Computed values

When tetragonal Hf2Au2In (space group P42/mnm) is calculated with DFT-PBEsol, the heat of formation is -0.51 eV/atom. We ran DFT (LDA) on SrPb2Te2Se (space group C2/m) (remark: doubtful: it includes the strain energy of another functional's geometry) and found that its heat of formation is -0.87 eV/atom. When monoclinic ordered Ga0.25Al0.75As0.25P0.25Sb0.5 (space group Cm) is calculated with DFT-PBEsol, the heat of formation is -0.25 eV/atom. We ran DFT-HSE06 on hexagonal Ti2PdN (space group P63/mmc) (remark: doubtful: it includes the strain energy of another functional's geometry) and found that its heat of formation is -1.25 eV/atom. When a nanosheet of orthorhombic Ni2BiS (space group Pmma) (1L nanosheet) is calculated with MACE-MPA-0 (machine-learned potential) (remark: doubtful: it includes the strain energy of another functional's geometry), the heat of formation is -0.20 eV/atom. We ran DFT-r2SCAN on rhombohedral Y8PtP3Te4 (space group R-3m) and found that its heat of formation is -1.70 eV/atom. When trigonal Ti2HfCN2 (space group P-3m1) is calculated with DFT-HSE06, the heat of formation is -1.55 eV/atom. When monoclinic Ir2BiSbSe2 (space group P21) is calculated with DFT (LDA) (remark: doubtful: it includes the strain energy of another functional's geometry), the heat of formation is -0.38 eV/atom.